r²SCAN predicts that Ca2 O6 Sc1 V1 (#14) has a bulk-to-shear modulus ratio of 1.79, a speed of sound (longitudinal) of 8.76 km s⁻¹, a transverse sound velocity of 4.96 km s⁻¹, a mean acoustic wave velocity of 5.51 km s⁻¹, a TD of 730 K and a theoretical minimum κL of 2.1 W/mK.
r2SCAN+U gives Mn(AsF6)2 (manganese(II) hexafluoroarsenate) (#122) a bulk-to-shear modulus ratio of 3.03, a speed of sound (longitudinal) of 2.93 km s⁻¹, a transverse sound velocity of 1.40 km s⁻¹, a mean acoustic wave velocity of 1.58 km s⁻¹, a TD of 193 K and a theoretical minimum κL of 0.54 W/mK.
r2SCAN+rVV10 predicts that Sn(SCN)2 (stannous thiocyanate) (#2) has a bulk-to-shear modulus ratio of 1.91, a speed of sound (longitudinal) of 3.09 km s⁻¹, a transverse sound velocity of 1.71 km s⁻¹, a mean acoustic wave velocity of 1.91 km s⁻¹, a TD of 211 K and a theoretical minimum κL of 0.50 W/mK.
r²SCAN predicts that Ca1 Ir1 Si1 (#129) (remark: metallic, and in good metals electrons carry most of the heat) has a bulk-to-shear modulus ratio of 1.41, a speed of sound (longitudinal) of 4.65 km s⁻¹, a transverse sound velocity of 2.81 km s⁻¹, a mean acoustic wave velocity of 3.10 km s⁻¹, a TD of 342 K and a theoretical minimum κL of 0.78 W/mK.
r²SCAN predicts that Al2 Cr1 Ni1 (#123) (remark: metallic, and in good metals electrons carry most of the heat) has a bulk-to-shear modulus ratio of 1.61, a speed of sound (longitudinal) of 6.54 km s⁻¹, a transverse sound velocity of 3.81 km s⁻¹, a mean acoustic wave velocity of 4.23 km s⁻¹, a TD of 537 K and a theoretical minimum κL of 1.4 W/mK.
r²SCAN gives Cr9 In7 S24 (#8) a bulk-to-shear modulus ratio of 2.17, a speed of sound (longitudinal) of 5.20 km s⁻¹, a transverse sound velocity of 2.78 km s⁻¹, a mean acoustic wave velocity of 3.10 km s⁻¹, a TD of 336 K and a theoretical minimum κL of 0.79 W/mK.
r²SCAN gives ScRhIrGa (F-43m) (remark: metallic, and in good metals electrons carry most of the heat) a bulk-to-shear modulus ratio of 2.06, a speed of sound (longitudinal) of 5.32 km s⁻¹, a transverse sound velocity of 2.89 km s⁻¹, a mean acoustic wave velocity of 3.22 km s⁻¹, a TD of 390 K and a theoretical minimum κL of 1.0 W/mK.
r²SCAN gives BaGa2(P2O7)2 (P-1) a bulk-to-shear modulus ratio of 1.30, a speed of sound (longitudinal) of 5.93 km s⁻¹, a transverse sound velocity of 3.66 km s⁻¹, a mean acoustic wave velocity of 4.03 km s⁻¹, a TD of 510 K and a theoretical minimum κL of 1.3 W/mK.
r2SCAN+rVV10 gives Ba4Bi2P (C2/m) a bulk-to-shear modulus ratio of 1.62, a speed of sound (longitudinal) of 2.89 km s⁻¹, a transverse sound velocity of 1.68 km s⁻¹, a mean acoustic wave velocity of 1.87 km s⁻¹, a TD of 162 K and a theoretical minimum κL of 0.30 W/mK.
r²SCAN predicts that B6 H2 O13 Sr3 (#2) has a bulk-to-shear modulus ratio of 2.06, a speed of sound (longitudinal) of 6.46 km s⁻¹, a transverse sound velocity of 3.51 km s⁻¹, a mean acoustic wave velocity of 3.92 km s⁻¹, a TD of 534 K and a theoretical minimum κL of 1.6 W/mK.
r2SCAN+rVV10 predicts that As2 Sb1 Sn4 (#121) (remark: metallic, and in good metals electrons carry most of the heat) has a bulk-to-shear modulus ratio of 5.61, a speed of sound (longitudinal) of 2.85 km s⁻¹, a transverse sound velocity of 1.08 km s⁻¹, a mean acoustic wave velocity of 1.23 km s⁻¹, a TD of 118 K and a theoretical minimum κL of 0.29 W/mK.
r²SCAN gives B3 H4 Na3 O8 (#9) a bulk-to-shear modulus ratio of 2.22, a speed of sound (longitudinal) of 5.80 km s⁻¹, a transverse sound velocity of 3.08 km s⁻¹, a mean acoustic wave velocity of 3.44 km s⁻¹, a TD of 486 K and a theoretical minimum κL of 1.5 W/mK.
r²SCAN gives Ca1 Mg1 Se2 (#123) a bulk-to-shear modulus ratio of 1.47, a speed of sound (longitudinal) of 5.29 km s⁻¹, a transverse sound velocity of 3.16 km s⁻¹, a mean acoustic wave velocity of 3.50 km s⁻¹, a TD of 363 K and a theoretical minimum κL of 0.79 W/mK.
r2SCAN+U gives α-ferrous sulphate a bulk-to-shear modulus ratio of 1.78, a speed of sound (longitudinal) of 5.94 km s⁻¹, a transverse sound velocity of 3.37 km s⁻¹, a mean acoustic wave velocity of 3.75 km s⁻¹, a TD of 492 K and a theoretical minimum κL of 1.4 W/mK.
r2SCAN+rVV10 gives Ba3 Mn2 S6 (#139) (remark: metallic, and in good metals electrons carry most of the heat) a bulk-to-shear modulus ratio of 2.30, a speed of sound (longitudinal) of 4.50 km s⁻¹, a transverse sound velocity of 2.36 km s⁻¹, a mean acoustic wave velocity of 2.64 km s⁻¹, a TD of 268 K and a theoretical minimum κL of 0.60 W/mK.
r2SCAN+U predicts that F12 K4 Mg3 Mn1 (#229) has a bulk-to-shear modulus ratio of 1.69, a speed of sound (longitudinal) of 6.49 km s⁻¹, a transverse sound velocity of 3.73 km s⁻¹, a mean acoustic wave velocity of 4.14 km s⁻¹, a TD of 523 K and a theoretical minimum κL of 1.4 W/mK.